Crystal, Space group, Functional, Energy of formation [eV/atom]
CaCuGe2O6, C2/c, r2SCAN+rVV10, -1.99